LiAgIn2S4 (I-4) was studied in HSE06 hybrid DFT, where its E_f equals -0.8 eV per atom.
triclinic ordered Al1.5Ga0.5S3 (No. 1) was studied in r2SCAN meta-GGA, where its E_f equals -1.2 eV per atom.
Within r2SCAN meta-GGA, LiTiNO (Pmmn) is found to have an E_f of -2.3 eV per atom.
Within HSE06 hybrid DFT, In6N2P2SbAs (P1) (remark: doubtful: it includes the strain energy of another functional's geometry) is found to have an E_f of 0.0 eV per atom.